Calculated properties

Experiment gives MnTe2 (pyrite, Pa-3) an ordered moment of 5 μB (for Mn). At the LAK level, MnTe₂ (manganese telluride) (P-3m1, no. 164) shows a density of states within about 0.2 eV of the Fermi level of 0.378 states/eV per atom, a mean Fermi velocity of 6.442 10⁵ m/s, a spin polarisation near the Fermi level of 68.59 % and a largest spin moment on one atom of 3.713 μB. According to PBEsol, the W-Ir-Pt compound W₂IrPt (Pmmm, no. 47) has a density of states within about 0.2 eV of the Fermi level of 0.564 states/eV per atom, a mean Fermi velocity of 4.797 10⁵ m/s, a shear modulus (Hill average) of 192.4 GPa, a Young's modulus (Hill average) of 486.1 GPa, a Drude plasma energy (mean over directions) of 5.826 eV and a resistivity times mean free path, ρλ (mean over directions) of 9.537 10⁻¹⁶ Ω m². At the optB88-vdW level, the Ta-Ir compound TaIr (Cmcm, no. 63) shows a density of states within about 0.2 eV of the Fermi level of 0.627 states/eV per atom and a mean Fermi velocity of 4.123 10⁵ m/s. According to N12, the Zr-Ru-Al compound Zr₂RuAl₃ (R-3m, no. 166) has a density of states within about 0.2 eV of the Fermi level of 0.883 states/eV per atom. At the r2SCAN-L level, SrNiCuSi (strontium nickel copper silicide) (R3m, no. 160) shows a density of states within about 0.2 eV of the Fermi level of 0.459 states/eV per atom and a mean Fermi velocity of 5.530 10⁵ m/s. According to PBEsol, the La-Pd-Ga compound LaPd₂Ga (R-3m, no. 166) has a density of states within about 0.2 eV of the Fermi level of 0.546 states/eV per atom, a mean Fermi velocity of 5.356 10⁵ m/s, a shear modulus (Hill average) of 31.51 GPa, a Young's modulus (Hill average) of 85.07 GPa, an elastic constant C11 of 159.8 GPa and an elastic constant C12 of 79.39 GPa. According to r2SCAN, CuScSe2 (P4/mmm) has a density of states within about 0.2 eV of the Fermi level of 0.338 states/eV per atom, a mean Fermi velocity of 4.481 10⁵ m/s, a Drude plasma energy (mean over directions) of 3.286 eV, a Drude plasma energy (in the basal plane) of 3.430 eV, a Drude plasma energy (along c) of 2.978 eV and a resistivity times mean free path, ρλ (mean over directions) of 22.80 10⁻¹⁶ Ω m². According to PBEsol, WC-type MoP (sheared by +3% between the [0001] and [11-20] axes) has a density of states within about 0.2 eV of the Fermi level of 0.386 states/eV per atom, a mean Fermi velocity of 6.264 10⁵ m/s, a Drude plasma energy (mean over directions) of 5.537 eV, a resistivity times mean free path, ρλ (mean over directions) of 11.14 10⁻¹⁶ Ω m², an energy relative to the unstrained cell of 7.162 meV/atom and a shear stress of 5.442 GPa.